First-principles data

ferroelectric lithium metatantalate, sulfur incorporated on the oxygen sublattice, best-case growth conditions for incorporation, μ_S = 0 eV and μ_O = -2.83 eV with the elemental standard states as zero | r²SCAN with HSE06 band edges (remark: not checked against measurements) | E_f(q = +4, EF = E_VBM): -7.78 eV | E_f(q = +3, EF = E_VBM): -4.90 eV | E_f(q = +2, EF = E_VBM): -3.36 eV | E_f(q = +1, EF = E_VBM): -0.48 eV | E_f(q = 0, EF = E_VBM): 1.82 eV | defect formation enthalpy with the Fermi energy at midgap: 1.82 eV
CuAu-ordered Ga0.5Al0.5As (P-4m2), oxygen incorporated on the arsenic sublattice, atomically ordered alloy, growth limit most favourable to defect formation, oxygen and arsenic chemical potentials of -5.28 and -0.9 eV, respectively, measured from the elements | r²SCAN with HSE06 band edges (remark: not checked against measurements) | E_f(q = +1, EF = E_VBM): 1.96 eV | E_f(q = -1, EF = E_VBM): 4.12 eV | E_f(q = -2, EF = E_VBM): 6.30 eV | defect formation enthalpy with the Fermi energy at midgap: 2.89 eV
cubic calcium difluoride, chlorine interstitial, growth conditions chosen to minimise the dopant's formation energy, Cl chemical potential -1.2 eV referenced to the element | r²SCAN with HSE06 band edges (remark: a lower state may be missing; not checked against measurements) | E_f(q = +1, EF = E_VBM): 1.91 eV | E_f(q = 0, EF = E_VBM): 5.08 eV | E_f(q = -1, EF = E_VBM): 7.58 eV | defect formation enthalpy with the Fermi energy at midgap: 2.86 eV
gallium monoarsenide, nickel interstitial, growth conditions chosen to minimise the dopant's formation energy, Ni chemical potential -0.27 eV referenced to the element | r²SCAN with HSE06 band edges (remark: a lower state may be missing; not checked against measurements) | E_f(q = +1, EF = E_VBM): 1.59 eV | E_f(q = 0, EF = E_VBM): 1.90 eV | defect formation enthalpy with the Fermi energy at midgap: 1.90 eV
cristobalite-like germanium(IV) selenide (I-42d), chlorine interstitial, growth conditions chosen to minimise the dopant's formation energy, Cl chemical potential -1.22 eV referenced to the element | r²SCAN+rVV10 with HSE06 band edges (remark: a lower state may be missing; not checked against measurements) | E_f(q = +1, EF = E_VBM): 0.89 eV | E_f(q = 0, EF = E_VBM): 2.41 eV | E_f(q = -1, EF = E_VBM): 3.67 eV | defect formation enthalpy with the Fermi energy at midgap: 2.07 eV
ferroelectric orthorhombic hafnium dioxide, potassium interstitial, growth conditions chosen to minimise the dopant's formation energy, K chemical potential 0 eV referenced to the element | r²SCAN with HSE06 band edges + a polaron self-interaction correction (remark: a lower state may be missing; not checked against measurements) | E_f(q = 0, EF = E_VBM): 7.65 eV
2H-tungsten(IV) sulfide, zinc incorporated on the tungsten sublattice, best-case growth conditions for incorporation, μ_Zn = -1.95 eV and μ_W = -2.74 eV with the elemental standard states as zero | r²SCAN+rVV10 with HSE06 band edges (remark: the defect may not keep this charge in a larger cell; not checked against measurements) | E_f(q = +2, EF = E_VBM): 5.08 eV | E_f(q = +1, EF = E_VBM): 4.59 eV
ordered In0.125Al0.875N (Cm), carbon incorporated on the indium sublattice, ordered alloy phase, chemical potential of carbon set to 0 eV and of indium to 0 eV, measured from their elemental values | r²SCAN with HSE06 band edges (remark: not checked against measurements) | E_f(q = +1, EF = E_VBM): 0.45 eV | E_f(q = 0, EF = E_VBM): 4.25 eV | E_f(q = -1, EF = E_VBM): 8.23 eV | defect formation enthalpy with the Fermi energy at midgap: 2.72 eV